Compound & Symmetry & Case & Theory & Density of states within about 0.2 eV of the Fermi level [states/eV per atom] \\
\hline
Pd6NiAl2 intermetallic & - & thin film exposing the (001) face, approximately 12 Å in thickness, {110}-oriented with respect to the parent tetragonal axes & vdW-DF-cx & 0.634 \\
Nb5Al intermetallic & Cmmm, orthorhombic & (010) face, 6.8 Å slab & rev-vdW-DF2 & 1.563 \\